First-principles data

* Mg in fcc Ir (at the Σ5 (001) twist GB), 1.35 solute atoms/nm²: RPBE (remark: the same calculation in r2SCAN missed its lab check) segregation energy from its most stable site in bulk Ir (negative if bound) (most stable site) -0.53 eV
* O diffusion along the coincidence-site-lattice interface between Ir(111) and Ta-terminated WC-structured TaN(0001), 16:13 surface unit cells, twist angle 13.9°, in-plane strain in TaN of 2.7% and 2.7%: r2SCAN (remark: this method missed its lab check; an idealized interface) segregation energy from its most stable site in bulk Ir (negative if bound) -4.53 eV
* boron diffusion along the coincidence-site-lattice interface between iridium (111) and titanium-terminated TiN(111), 16:13 surface unit cells, twist angle 13.9°, in-plane strain in TiN of 0.8% and 0.8%: PBEsol (remark: the same calculation in r2SCAN missed its lab check; an idealized interface) segregation energy from its most stable site in bulk Ir (negative if bound) -0.95 eV